{"compound": "thermal ALD of Mo on Mo(110) from MoOCl3, then CO", "system": "doses: 10 Pa for 2 s then 100 Pa for 10 s, with 5 s purges", "method": "a mean-field microkinetic model on rev-vdW-DF2 (worse than guessing on published processes)", "remark": "this model missed its lab check; saturation is unsure, as dense layers rebuild the surface; no growth of Mo, with solid C favoured; that may be false, as this functional puts deposition too far uphill; not yet steady; the outcome rests on a by-product's vapour pressure, which is very unsure", "net growth per cycle of molybdenum at a deposition temperature of 300 °C [atoms/nm²]": 0.0088}
{"compound": "MoCl4/SiH4 thermal ALD of Mo3Si (MoCl4 dosed first) on Si-terminated Mo3Si(110)", "system": "doses: 10 Pa for 2 s then 100 Pa for 10 s, with 5 s purges", "method": "a mean-field microkinetic model on r²SCAN+rVV10//rev-vdW-DF2 (worse than guessing on published processes)", "remark": "this model missed its lab check; some by-products' volatility is assumed; self-limited growth, off the film's composition; the amount may depend on the film's assumed reach", "net growth per cycle of molybdenum at a deposition temperature of 300 °C [atoms/nm²]": 26, "net growth per cycle of silicon at a deposition temperature of 300 °C [atoms/nm²]": 52, "net growth per cycle of molybdenum at a deposition temperature of 400 °C [atoms/nm²]": 26, "net growth per cycle of silicon at a deposition temperature of 400 °C [atoms/nm²]": 52}
{"compound": "thermal ALD of MoSi2 on Si-terminated tetragonal MoSi2(112) from MoH2Cp2, then SiCl4, then H2", "system": "doses: 10 Pa for 2 s then 100 Pa for 10 s then 100 Pa for 10 s, with 5 s purges", "method": "a mean-field microkinetic model on RPBE//rev-vdW-DF2 (worse than guessing on published processes)", "remark": "this model missed its lab check; growth from the precursor alone may be false; the model has no sink for the precursor's carbon, so any that stays limits growth; no growth of MoSi2; that may be false, as this functional puts deposition too far uphill", "net growth per cycle of molybdenum at a deposition temperature of 100 °C [atoms/nm²]": 0.00, "net growth per cycle of silicon at a deposition temperature of 100 °C [atoms/nm²]": 0.00, "net growth per cycle of molybdenum at a deposition temperature of 200 °C [atoms/nm²]": 0.00, "net growth per cycle of silicon at a deposition temperature of 200 °C [atoms/nm²]": 0.00, "net growth per cycle of molybdenum at a deposition temperature of 300 °C [atoms/nm²]": 0.00, "net growth per cycle of silicon at a deposition temperature of 300 °C [atoms/nm²]": 0.00}